{"compound": "reaction Ti(N(CH3)2)2Cl2(g) + 3/2 [AlI3]2(g) + 7/2 H2(g) → TiAl(s) + 2 AlCl(g) + 2 CH3NCH2(g) + 9 HI(g)", "method": "ωB97M-V with measured sublimation enthalpies and rev-vdW-DF2's formation energy of the solid", "remark": "this method missed its lab check", "ΔH_rxn(298 K) [eV]": 14.81}
{"compound": "TiO2 in the rutile structure with Y on 1 of the Ti sites and H on 1 of the interstitial sites in 8 formula units", "system": "lowest arrangement found, stress-free, space group P1, the ideal rutile cell's axes a ≤ b, single domain at 0 K and fixed strain", "method": "LDA", "remark": "the same calculation in r2SCAN+rVV10 missed its lab check; undoped rutile TiO2 comes out much too soft", "lowest principal static k-value": 33.3, "middle principal value of the diagonalised static permittivity tensor": 73.3, "highest principal value of the static permittivity tensor": 95.2}
{"compound": "NiCl2 (10-14)", "system": "reaction Ni* + 2 Cl* + 2 NMe3(g) → Ni vacancy + NiCl2(NMe3)2(g) at a top Ni atom (originally bonded to 5 Cl), 1.44 nm² cell", "method": "r2SCAN+rVV10", "remark": "not checked against measurements", "total reaction energy per atom removed [eV]": 0.71}
{"compound": "cubic RhAl", "space_group": "Pm-3m", "system": "O bound to the Rh vacancy, O next to 4 Al and 1 Rh", "method": "PBEsol on rescaled r2SCAN geometries", "remark": "not checked against measurements", "binding energy of interstitial oxygen to the vacancy excluding ZPE (positive for attraction) [eV]": 2.47, "Eb(O–vacancy) for interstitial O (positive = bound, incl. r²SCAN ZPE) [eV]": 2.49}
{"compound": "NaCl-type MgO–BeO superlattice with (001) orientation", "system": "5 and 1 cation planes in turn, stress-free, space group P21, pseudocubic axes a ≤ b, single domain at 0 K and fixed strain", "method": "r2SCAN+rVV10 with its own Born charges and ε∞", "remark": "not checked against measurements; functionals give different space groups; r2SCAN+rVV10 misses the rise in permittivity seen in real (Be,Mg)O films", "static dielectric constant ε0 in the a direction": 8.95, "b-axis static k value": 9.17, "zero-frequency relative permittivity for E ∥ c": 11.3}
{"compound": "beryllium-doped HfO2 in the polar Pca2_1 phase, Be on 3.12% of cation sites with compensating V_O on 1.56% of O sites", "system": "stress-free, one quasi-random Hf31BeO63 cell", "method": "PBEsol", "remark": "not checked against measurements", "B_VRH [GPa]": 204, "VRH shear modulus [GPa]": 104}
{"compound": "amorphous Si3N4 bearing 4.3 NH2 and 4.3 NH nm⁻² compared with amorphous SiO2 bearing 4.1 OH nm⁻²", "system": "initial uptake of dichlorobis(cyclopentadienyl)hafnium with no inhibitor, precursor at 10 Pa", "method": "transition-state theory on HSE06-D3(BJ)//r2SCAN+rVV10 (no better than guessing on published processes)", "remark": "r2SCAN+rVV10 missed its lab check on sticking probabilities; first steps on ideal surfaces, not a film's selectivity; one patch of a glass that a learned potential made; the reference surface relaxed to a lower form; the slab has a lower form; this approach missed its lab check on selectivity; uptake on SiO2 may be too low", "log10 of the Si3N4/SiO2 uptake rate ratio at 250 °C": -2.7, "log10 of the Si3N4/SiO2 uptake rate ratio at 350 °C": -1.7}
{"compound": "a-Si3N4 slab terminated by NH2 (4.3 nm⁻²) and NH (4.3 nm⁻²)", "system": "reaction [C2H2N3]* + Hf(NMe2)4 → NMe2* + [C2H2N3]Hf(NMe2)3 (Hf(NMe2)4 = tetrakis(dimethylamido)hafnium) at a full inhibitor layer of 1,2,4-triazole (bound by triazole + NH2* → C2H2N3* + NH3; 3.4 per nm²), 1.16 nm² cell, gas at 10 Pa", "method": "transition-state theory on optB88-vdW//r2SCAN+rVV10", "remark": "not checked against measurements; its edge-sharing tetrahedra may be unusually reactive; one patch of a glass that a learned potential made; the slab has a lower form; with estimated vibrations", "decadic logarithm of the rate coefficient in s⁻¹ for reaction out of the adsorbed state at 250 °C": -4.5}
{"compound": "bare (111)-oriented copper surface", "system": "O atom (bonded to C, and to Cu of the surface) of intact adsorbed tBuCOOH, coverage 1.14 per nm²", "method": "PBEsol ΔSCF on r2SCAN+rVV10 geometries", "remark": "not checked against measurements", "core-level O 1s binding-energy shift (relative to O bonded to C in gaseous tBuCOOH, after adding the adsorbate-free surface's work function) [eV]": -0.91}
{"compound": "amorphous In-Zn oxide (In:Zn = 1:3)", "system": "Zn atom (bonded to 4 O; 2.68 Å from the defect) at interstitial H (charge +1; as a hydroxyl; nearest metals Zn at 2.5 Å, Zn at 2.5 Å, Zn at 2.6 Å, Zn at 2.6 Å and Zn at 2.6 Å)", "method": "HSE06 on r2SCAN geometries", "remark": "such values missed their lab check; a learned potential made the glass; includes a lasting rearrangement of the glass", "⁶⁷Zn NMR quadrupolar coupling parameter C_Q [MHz]": 18.7}
{"compound": "InAl7N8", "space_group": "Cm", "system": "interstitial W, an ordered alloy", "method": "DD-RSH-CAM", "remark": "a lower state may be missing; spin-orbit coupling matters here, and is left out; less sure for a partly filled d or f shell; this method missed its lab check", "(+3/+4) thermodynamic transition level above the valence band edge [eV]": 1.54, "(+3/+4) thermodynamic transition level below the conduction band edge [eV]": 3.69, "(+2/+3) thermodynamic transition level above the valence band edge [eV]": 2.65, "(+2/+3) thermodynamic transition level below the conduction band edge [eV]": 2.58, "(+1/+2) thermodynamic transition level above the valence band edge [eV]": 3.47, "(+1/+2) thermodynamic transition level below the conduction band edge [eV]": 1.75}
{"compound": "a-In–Ga–Zn–O with cation ratio In:Ga:Zn = 10:1:1", "system": "In atom (bonded to 5 O at 2.08 to 2.17 Å), defect-free, quenched sample 4", "method": "r²SCAN", "remark": "such values missed their lab check, which had only other elements; a learned potential made the glass", "¹¹⁵In quadrupolar coupling constant C_Q [MHz]": 189, "asymmetry parameter η of the electric field gradient tensor": 0.79}